Calculated properties

crystal; theory; remark; result
CuPd(110) on BN(110) (zinc blende type); r²SCAN+rVV10; this method failed its lab check; "interfacial work of separation 1.54 J/m^2; work of adhesion (capped at twice the metal surface energy) 1.54 J/m^2; Young contact angle θ_Y 102 degrees"
P-6m2 TaN(10-11) on I4/mmm BaO2(001); r²SCAN+rVV10; this method failed a lab check: work of separation; interfacial work of separation 6.95 J/m^2
Ba₄Sb₂O(001) deposited on Cs₂O(0001); r²SCAN+rVV10; -; "interfacial work of separation 0.25 J/m^2; minimum atom–atom distance between film and substrate 3.92 angstrom; interface dipole (ID) 0.68 eV"
I4/mcm CuAl2(110) on Pnma BaCu2Se2(001); r²SCAN+rVV10; this method failed a lab check: work of separation; interfacial work of separation 1.76 J/m^2
Fm-3m Ir2P(111) on Pm-3m YAg(111); r²SCAN+rVV10; -; "interfacial work of separation 3.23 J/m^2; minimum atom–atom distance between film and substrate 2.62 angstrom; contact potential V_c 2.35 eV"
Ti₂AlC(0001) deposited on CoSn(0001); r²SCAN+rVV10; -; "interfacial work of separation 4.84 J/m^2; minimum atom–atom distance between film and substrate 2.50 angstrom; contact potential V_c 0.06 eV"
CsS(011) deposited on MgAl₂O₄(110); r²SCAN+rVV10; -; "interfacial work of separation 0.54 J/m^2; minimum atom–atom distance between film and substrate 2.44 angstrom; interface dipole (ID) -1.33 eV"
P4/mmm TiAlN2(001) [rock salt (100)] on P42/n Zr3Si(100); r²SCAN+rVV10; -; "interfacial work of separation 2.82 J/m^2; minimum atom–atom distance between film and substrate 2.20 angstrom; contact potential V_c -1.65 eV"